Relaxed structures from a DFT study of the As vacancy at the As core of the Frank partial of vacancy type in GaAs (F-43m)

They can include metastable forms and reference structures, such as a clean host or a free molecule. Learned potentials proposed many of the starting structures, and made any amorphous part.

The defect in the dipole's cell (As307Ga308, charge -3), relaxed in r2SCAN:
615
Lattice="21.3215 -21.2769 -1.8854 20.0624 21.2769 1.9412 0 0 16.0337" pbc="T T T"
Ga 10.3 -3.613 -0.058
As 26.285 -8.581 0.045
Ga 28.535 -7.619 0.029
Ga 14.816 -7.351 0.039
Ga 7.866 -6.598 0.042
As 21.716 -5.309 0.043
As 28.514 -5.208 0.031
As 14.857 -4.919 0.028
Ga 24.014 -4.54 0.043
Ga 17.209 -4.339 0.02
As 7.919 -4.135 0.037
Ga 30.563 -3.891 0.048
Ga 3.349 -2.955 0.03
As 24.118 -2.105 0.038
As 17.313 -1.931 0.003
Ga 29.556 -1.702 0.035
Ga 19.604 -1.177 0.023
Ga 26.378 -1.219 0.029
As 3.461 -0.471 0.028
As 19.087 -18.347 0.09
Ga 21.476 -17.585 0.096
As 21.564 -15.12 0.075
Ga 23.923 -14.342 0.075
Ga 16.932 -14.093 0.074
As 23.957 -11.876 0.059
As 16.991 -11.628 0.062
Ga 26.278 -11.041 0.055
Ga 19.339 -10.946 0.062
Ga 12.43 -10.381 0.059
As 19.379 -8.499 0.05
As 12.455 -7.936 0.053
Ga 21.7 -7.753 0.051
As 33.074 -7.518 0.064
Ga 35.266 -6.304 0.075
As 35.276 -3.764 0.064
Ga 37.63 -2.869 0.065
As 37.696 -0.367 0.055
As 13.76 -1.488 1.927
As 9.553 9.909 1.95
Ga 29.684 -10.637 2.049
As 29.756 -8.169 2.047
Ga 18.268 -7.609 2.05
As 8.983 -7.507 2.047
Ga 11.346 -6.914 2.022
As 25.157 -5.313 2.044
As 18.297 -5.177 2.045
As 11.361 -4.457 2.013
Ga 20.609 -4.449 2.044
Ga 27.417 -4.388 2.036
Ga 13.722 -3.919 1.984
As 4.519 -3.808 2.028
Ga 6.914 -3.073 2.045
As 20.696 -2.014 2.044
As 27.745 -1.955 2.035
Ga 22.999 -1.246 2.043
Ga 16.146 -1.064 1.95
As 34.059 -0.313 2.045
Ga 4.783 0.323 1.998
Ga 31.875 0.999 2.031
As 22.999 1.182 2.04
Ga 25.301 1.961 2.033
Ga 18.432 2.08 2.042
As 4.912 2.825 2.008
As 32.146 3.486 2.021
Ga 34.53 4.04 2.024
As 25.3 4.37 2.026
As 18.524 4.504 2.049
Ga 27.641 4.949 2.02
Ga 20.806 5.292 2.036
As 7.295 6.183 1.975
As 34.637 6.529 2.01
Ga 9.492 7.401 1.972
As 13.982 7.444 2.017
As 27.715 7.383 2.007
As 20.824 7.732 2.004
Ga 30.093 7.895 2.007
Ga 16.218 8.464 2.007
Ga 23.137 8.485 2.005
As 30.119 10.352 1.996
As 16.264 10.934 1.984
As 23.176 10.928 1.989
Ga 11.682 11.249 1.969
Ga 25.516 11.626 1.99
Ga 18.566 11.817 1.985
As 25.561 14.07 1.976
As 18.616 14.284 1.97
Ga 20.959 15.089 1.974
As 21.034 17.552 1.961
As 22.657 -18.409 2.108
Ga 17.924 -17.491 2.094
As 25.09 -15.145 2.088
As 18.047 -15.01 2.078
Ga 20.41 -14.279 2.081
Ga 27.432 -14.284 2.09
As 20.472 -11.816 2.065
As 27.459 -11.78 2.069
As 13.537 -11.308 2.064
Ga 22.809 -11.046 2.065
Ga 15.89 -10.692 2.061
As 22.842 -8.588 2.053
As 15.919 -8.242 2.052
Ga 25.151 -7.765 2.052
Ga 31.894 -6.816 2.06
As 31.893 -4.298 2.052
Ga 34.052 -2.955 2.058
As 7.123 -0.556 2.052
Ga 38.947 0.446 2.055
As 16.154 1.321 2.073
Ga 7.309 3.63 2.057
Ga 13.868 4.993 2.095
As 11.974 3.476 2.241
As 10.593 -0.836 3.291
As 12.444 -7.878 4.027
Ga 14.799 -7.283 4.033
Ga 7.921 -6.489 4.045
As 21.718 -5.309 4.045
As 28.506 -5.188 4.048
As 14.814 -4.838 4.015
Ga 24.018 -4.543 4.048
Ga 17.174 -4.284 4.035
As 8.03 -3.999 4.04
Ga 10.399 -3.22 3.988
Ga 3.37 -2.939 4.029
As 24.12 -2.109 4.045
As 17.222 -1.873 4.021
Ga 29.557 -1.701 4.021
Ga 19.536 -1.165 4.032
Ga 26.382 -1.227 4.048
As 3.512 -0.458 4.01
Ga 12.926 -0.195 3.985
Ga 1.171 0.391 4.005
As 30.536 0.505 4.039
Ga 35.354 0.511 4.039
As 26.41 1.156 4.044
Ga 14.645 1.755 4.039
Ga 21.84 2.018 4.031
As 35.603 3.048 4.032
Ga 3.728 3.652 4.009
As 28.733 4.135 4.042
As 21.914 4.454 4.038
Ga 31.119 4.501 4.037
Ga 17.292 5.194 4.045
Ga 24.215 5.205 4.045
As 10.663 6.764 3.997
As 31.201 6.961 4.016
Ga 33.565 7.508 4.016
As 24.266 7.637 4.006
As 17.372 7.664 4.005
Ga 12.776 8.1 4.007
Ga 26.603 8.309 3.99
Ga 19.667 8.53 4.005
As 12.859 10.587 3.981
As 26.644 10.744 3.986
As 19.72 10.993 3.988
Ga 29.016 11.31 3.996
Ga 15.083 11.699 3.982
Ga 22.049 11.79 3.99
As 15.133 14.198 3.966
As 22.116 14.25 3.978
Ga 24.476 14.999 3.982
Ga 17.447 15.101 3.969
As 17.494 17.578 3.956
Ga 19.867 18.39 3.963
As 19.963 20.87 3.955
As 19.089 -18.348 4.103
Ga 21.478 -17.589 4.112
As 21.562 -15.123 4.091
Ga 23.919 -14.343 4.095
Ga 16.932 -14.096 4.077
As 23.953 -11.877 4.075
As 16.992 -11.63 4.061
Ga 26.268 -11.035 4.075
Ga 19.341 -10.946 4.065
Ga 12.432 -10.333 4.051
As 26.282 -8.575 4.062
As 19.381 -8.497 4.051
Ga 21.703 -7.754 4.055
Ga 28.52 -7.589 4.053
As 33.07 -7.484 4.073
Ga 35.268 -6.287 4.075
Ga 30.564 -3.887 4.055
As 35.277 -3.752 4.062
Ga 37.633 -2.863 4.07
As 37.701 -0.362 4.056
Ga 8.517 0.252 4.071
As 19.543 1.264 4.054
As 8.541 2.874 4.064
As 15.044 4.237 4.077
Ga 10.768 4.226 4.198
Ga 28.62 1.843 4.795
Ga 9.452 7.515 5.929
As 15.913 -8.247 6.024
Ga 18.261 -7.613 6.046
As 8.986 -7.499 6.043
Ga 11.348 -6.896 6.014
As 18.289 -5.182 6.03
Ga 20.601 -4.456 6.042
As 11.353 -4.447 5.993
Ga 13.705 -3.894 6.02
As 4.532 -3.795 6.029
Ga 6.924 -3.04 6.036
As 20.674 -2.024 6.033
As 27.767 -1.953 6.049
As 13.761 -1.462 6.033
Ga 22.98 -1.255 6.04
As 7.106 -0.523 6.046
Ga 4.785 0.339 6.008
Ga 31.935 0.879 6.04
As 22.947 1.173 6.029
Ga 25.224 1.921 6.031
As 4.922 2.84 6.019
As 32.145 3.425 6.029
Ga 7.325 3.668 6.044
Ga 34.517 4.032 6.033
As 25.345 4.353 6.027
Ga 27.67 5.084 6.023
Ga 20.784 5.292 6.033
As 7.292 6.221 5.989
As 34.636 6.523 6.021
As 13.988 7.445 5.998
As 27.705 7.483 6.011
As 20.845 7.736 6.002
Ga 30.1 7.924 6.012
Ga 16.222 8.467 5.998
Ga 23.157 8.506 6.004
As 9.525 10.001 5.955
As 30.13 10.378 6
As 16.269 10.939 5.984
As 23.2 10.952 5.992
Ga 11.671 11.295 5.966
Ga 25.548 11.653 5.993
Ga 18.572 11.823 5.986
As 25.614 14.115 5.982
As 18.622 14.291 5.973
Ga 20.966 15.098 5.977
As 21.049 17.561 5.965
As 22.667 -18.41 6.124
Ga 17.92 -17.492 6.102
As 25.097 -15.146 6.109
As 18.044 -15.011 6.084
Ga 20.405 -14.279 6.089
Ga 27.441 -14.287 6.11
As 20.469 -11.815 6.071
As 27.457 -11.778 6.09
As 13.528 -11.287 6.061
Ga 22.805 -11.044 6.076
Ga 15.887 -10.693 6.052
Ga 29.667 -10.604 6.064
As 22.842 -8.585 6.061
As 29.75 -8.143 6.069
Ga 25.15 -7.76 6.065
Ga 31.89 -6.796 6.074
As 25.16 -5.31 6.054
Ga 27.42 -4.383 6.059
As 31.891 -4.28 6.067
Ga 34.068 -2.964 6.067
Ga 16.132 -1.046 6.073
As 34.122 -0.341 6.053
Ga 38.954 0.445 6.062
As 16.066 1.349 6.081
Ga 18.376 2.087 6.058
As 18.491 4.512 6.057
Ga 13.87 4.988 6.071
As 11.956 3.495 6.212
Ga 28.621 1.845 7.267
As 10.374 -1.119 7.364
As 10.648 6.873 7.919
As 19.379 -8.5 8.049
As 12.427 -7.875 8.038
Ga 14.803 -7.349 8.023
Ga 7.874 -6.568 8.045
As 21.719 -5.311 8.044
As 14.835 -4.924 7.985
Ga 17.187 -4.337 8.043
As 7.937 -4.109 8.035
Ga 10.289 -3.439 8.01
Ga 3.377 -2.939 8.03
As 24.124 -2.107 8.038
As 17.265 -1.929 8.047
Ga 19.568 -1.182 8.049
Ga 26.385 -1.221 8.037
As 3.527 -0.458 8.027
Ga 1.181 0.39 8.022
As 30.532 0.508 8.038
As 19.59 1.247 8.021
As 26.413 1.161 8.022
Ga 21.875 2.017 8.04
As 35.601 3.045 8.039
Ga 3.745 3.649 8.021
As 28.734 4.141 8.009
As 21.922 4.454 8.027
Ga 31.12 4.503 8.015
Ga 24.221 5.208 8.009
As 31.201 6.964 8.013
Ga 33.561 7.523 8.016
As 24.265 7.641 8.012
As 17.439 7.759 7.998
Ga 12.796 8.149 7.973
Ga 26.603 8.312 8.029
Ga 19.727 8.579 8.001
As 12.865 10.624 7.968
As 26.644 10.748 8.007
As 19.748 11.03 7.99
Ga 29.015 11.319 7.997
Ga 15.095 11.721 7.978
Ga 22.072 11.813 7.993
As 15.136 14.216 7.968
As 22.131 14.269 7.98
Ga 24.487 15.014 7.979
Ga 17.455 15.111 7.973
As 17.5 17.587 7.962
Ga 19.878 18.396 7.966
As 19.985 20.875 7.957
As 19.084 -18.348 8.11
Ga 21.471 -17.587 8.117
As 21.557 -15.122 8.098
Ga 23.913 -14.34 8.103
Ga 16.931 -14.093 8.082
As 23.95 -11.874 8.086
As 16.99 -11.629 8.058
Ga 26.266 -11.029 8.09
Ga 19.338 -10.947 8.069
Ga 12.417 -10.335 8.06
As 26.28 -8.571 8.077
Ga 21.7 -7.754 8.059
Ga 28.524 -7.597 8.085
As 33.07 -7.486 8.08
Ga 35.271 -6.289 8.087
As 28.508 -5.192 8.073
Ga 24.017 -4.541 8.053
Ga 30.564 -3.888 8.077
As 35.278 -3.754 8.079
Ga 37.635 -2.864 8.078
Ga 29.559 -1.699 8.063
Ga 12.61 -0.626 8.106
As 37.701 -0.364 8.067
Ga 8.451 0.193 8.082
Ga 35.353 0.509 8.065
As 8.567 2.851 8.056
Ga 10.708 4.34 8.116
As 15.109 4.473 8.111
Ga 17.37 5.323 8.066
Ga 14.993 2.063 8.182
As 12.643 1.726 8.854
Ga 9.461 7.546 9.897
As 15.923 -8.272 10.03
As 18.312 -5.205 10.037
As 11.333 -4.487 10.047
Ga 20.62 -4.463 10.048
Ga 13.739 -4.129 10.018
As 4.497 -3.827 10.046
Ga 6.889 -3.144 10.037
As 20.723 -2.03 10.034
As 13.763 -1.742 9.995
Ga 23.02 -1.249 10.045
Ga 16.125 -1.115 10.049
Ga 31.873 1 10.048
As 23.028 1.179 10.034
Ga 25.322 1.965 10.038
Ga 18.553 2.079 10.047
As 4.952 2.82 10.039
As 32.144 3.487 10.036
Ga 7.374 3.613 10.042
Ga 34.528 4.04 10.038
As 25.307 4.374 10.031
As 18.549 4.51 10.041
Ga 27.647 4.954 10.031
Ga 20.829 5.301 10.034
As 7.328 6.193 10.004
As 34.635 6.53 10.021
As 27.717 7.389 10.018
As 14.075 7.62 9.975
As 20.84 7.743 10.017
Ga 30.095 7.903 10.017
Ga 23.151 8.495 10.016
Ga 16.318 8.554 9.996
As 9.519 10.012 9.959
As 30.116 10.361 10.002
As 23.186 10.939 10.001
As 16.299 11.001 9.988
Ga 11.68 11.294 9.967
Ga 25.525 11.64 10.002
Ga 18.602 11.855 9.991
As 25.572 14.085 9.988
As 18.636 14.314 9.979
Ga 20.979 15.109 9.981
As 21.056 17.569 9.972
As 22.657 -18.412 10.125
Ga 17.916 -17.49 10.11
As 25.096 -15.15 10.107
As 18.039 -15.008 10.092
Ga 20.401 -14.278 10.097
Ga 27.444 -14.294 10.098
As 20.463 -11.815 10.079
As 27.459 -11.79 10.096
As 13.531 -11.308 10.056
Ga 22.799 -11.042 10.085
Ga 15.89 -10.712 10.06
Ga 29.692 -10.662 10.108
As 22.835 -8.584 10.069
As 29.76 -8.188 10.094
Ga 25.142 -7.757 10.075
Ga 18.27 -7.634 10.054
As 8.96 -7.537 10.053
Ga 11.318 -6.943 10.053
Ga 31.896 -6.824 10.094
As 25.153 -5.307 10.063
Ga 27.411 -4.377 10.071
As 31.893 -4.304 10.081
Ga 34.053 -2.959 10.079
As 27.745 -1.947 10.059
As 7.101 -0.636 10.055
As 34.057 -0.315 10.06
Ga 4.78 0.314 10.052
Ga 38.949 0.444 10.066
As 16.301 1.278 10.054
Ga 13.986 5.22 10.131
As 11.565 4.719 10.56
As 12.812 1.441 11.327
As 10.83 6.82 11.772
As 12.451 -7.939 12.032
Ga 14.827 -7.406 12.048
As 14.876 -4.992 12.016
Ga 17.216 -4.359 12.045
Ga 3.345 -2.96 12.043
As 17.314 -1.948 12.013
Ga 29.557 -1.703 12.045
Ga 19.61 -1.189 12.032
Ga 12.707 -0.866 12.019
As 3.466 -0.477 12.024
Ga 1.139 0.389 12.021
As 19.64 1.241 12.047
Ga 21.914 2.018 12.038
Ga 15.107 2.076 11.982
As 35.598 3.046 12.047
Ga 3.735 3.645 12.02
As 21.934 4.453 12.041
Ga 17.451 5.322 12.049
As 31.196 6.959 12.028
Ga 33.559 7.508 12.022
As 24.264 7.636 12.022
As 17.425 7.757 12.022
Ga 12.878 8.218 11.967
Ga 26.601 8.3 12.005
Ga 19.719 8.576 12.025
As 12.883 10.662 11.981
As 26.634 10.732 12
As 19.738 11.026 12.004
Ga 29.007 11.287 12.007
Ga 15.117 11.736 11.993
Ga 22.063 11.8 12.005
As 15.144 14.221 11.98
As 22.113 14.255 11.992
Ga 24.469 14.983 11.995
Ga 17.46 15.113 11.983
As 17.5 17.586 11.971
Ga 19.873 18.393 11.972
As 19.97 20.872 11.956
As 19.082 -18.348 12.117
Ga 21.47 -17.587 12.124
As 21.557 -15.121 12.104
Ga 23.915 -14.342 12.106
Ga 16.926 -14.097 12.094
As 23.947 -11.875 12.091
As 16.985 -11.633 12.076
Ga 19.335 -10.953 12.082
Ga 26.264 -11.035 12.092
Ga 12.429 -10.381 12.06
As 26.277 -8.575 12.081
As 19.378 -8.508 12.065
Ga 21.698 -7.757 12.072
Ga 28.521 -7.601 12.089
As 33.078 -7.52 12.095
Ga 7.857 -6.616 12.062
Ga 35.271 -6.302 12.099
As 21.719 -5.313 12.06
As 28.505 -5.196 12.076
Ga 24.015 -4.54 12.066
As 7.903 -4.152 12.063
Ga 30.562 -3.893 12.082
As 35.278 -3.763 12.081
Ga 10.285 -3.647 12.142
Ga 37.633 -2.867 12.087
As 24.127 -2.106 12.058
Ga 26.384 -1.218 12.064
As 37.697 -0.366 12.068
As 30.534 0.504 12.058
Ga 35.35 0.508 12.054
As 26.405 1.163 12.065
As 8.548 2.584 12.068
As 28.729 4.133 12.058
As 15.194 4.468 12.075
Ga 31.115 4.499 12.052
Ga 24.23 5.205 12.054
Ga 8.223 0.074 12.15
Ga 11.052 2.944 12.16
As 10.352 -1.236 12.782
Ga 28.617 1.841 12.818
As 13.931 -1.71 13.937
Ga 9.565 7.235 13.947
As 9.603 9.805 13.926
Ga 13.782 -4.113 14.014
Ga 16.258 -1.089 14.015
Ga 4.66 0.323 14.044
As 16.209 1.311 14.018
Ga 18.498 2.078 14.029
As 4.933 2.811 14.019
As 32.14 3.424 14.046
Ga 34.513 4.031 14.048
As 25.339 4.353 14.048
Ga 27.665 5.077 14.042
Ga 20.828 5.29 14.047
As 7.322 6.124 13.964
As 34.631 6.522 14.031
As 13.969 7.462 14.005
As 27.698 7.474 14.029
As 20.842 7.733 14.029
Ga 30.093 7.908 14.029
Ga 16.226 8.471 14.025
Ga 23.152 8.489 14.027
As 30.12 10.357 14.015
As 16.266 10.942 14.003
As 23.177 10.929 14.013
Ga 11.687 11.243 13.998
Ga 25.521 11.603 14.013
Ga 18.572 11.822 14.006
As 25.557 14.051 14.003
As 18.615 14.288 13.992
Ga 20.958 15.089 13.994
As 21.031 17.551 13.983
As 22.661 -18.411 14.128
Ga 17.917 -17.489 14.119
As 25.108 -15.15 14.104
As 18.04 -15.007 14.103
Ga 20.402 -14.278 14.106
Ga 27.467 -14.31 14.1
As 20.464 -11.814 14.091
As 27.473 -11.806 14.081
As 13.531 -11.309 14.079
Ga 22.8 -11.042 14.093
Ga 15.89 -10.715 14.086
Ga 29.731 -10.732 14.057
As 22.834 -8.584 14.08
As 15.924 -8.275 14.073
As 29.778 -8.237 14.063
Ga 25.142 -7.758 14.081
As 8.965 -7.553 14.07
Ga 18.272 -7.637 14.07
Ga 11.356 -7.08 14.06
Ga 31.895 -6.832 14.092
As 25.153 -5.307 14.073
As 18.312 -5.21 14.057
As 11.417 -4.665 14.056
Ga 20.618 -4.465 14.065
Ga 27.411 -4.376 14.074
As 31.895 -4.306 14.082
As 4.467 -3.844 14.054
Ga 6.846 -3.163 14.075
Ga 34.068 -2.976 14.085
As 20.708 -2.033 14.051
As 27.757 -1.946 14.069
Ga 23.004 -1.254 14.059
As 6.925 -0.642 14.107
As 34.12 -0.346 14.07
Ga 38.936 0.444 14.078
Ga 31.934 0.878 14.058
As 22.952 1.173 14.067
Ga 25.226 1.923 14.062
Ga 7.369 3.571 14.055
As 18.548 4.51 14.06
Ga 14.016 5.009 14.113
As 12.051 3.457 14.339
As 10.389 -1.208 15.333
Ga 28.618 1.842 15.292
Ga 12.785 -0.687 15.791
Ga 8.317 0.185 16.017
Ga 1.136 0.39 16.043
As 12.746 1.714 15.968
Ga 3.742 3.647 16.024
As 28.729 4.138 16.03
Ga 31.116 4.499 16.036
Ga 24.216 5.198 16.037
As 10.703 6.683 16.015
As 31.198 6.958 16.033
Ga 33.561 7.508 16.034
As 24.255 7.629 16.037
As 17.416 7.758 16.033
Ga 12.802 8.072 16.036
Ga 19.708 8.574 16.027
As 12.865 10.564 16.004
As 26.627 10.721 16.029
As 19.731 11.02 16.014
Ga 29 11.273 16.022
Ga 15.087 11.692 16.009
Ga 22.055 11.793 16.015
As 15.132 14.194 15.993
As 22.101 14.245 16.003
Ga 24.454 14.968 16.003
Ga 17.447 15.098 15.996
As 17.491 17.576 15.982
Ga 19.864 18.389 15.987
As 19.959 20.869 15.973
As 30.533 0.505 16.056
Ga 35.351 0.509 16.082
As 26.408 1.162 16.054
As 19.567 1.252 16.07
Ga 21.858 2.015 16.076
Ga 15.126 2.08 16.052
As 8.524 2.792 16.091
As 35.599 3.046 16.054
As 21.917 4.45 16.062
As 15.205 4.479 16.133
Ga 17.441 5.329 16.071
Ga 26.594 8.291 16.051
Ga 10.726 4.155 16.299
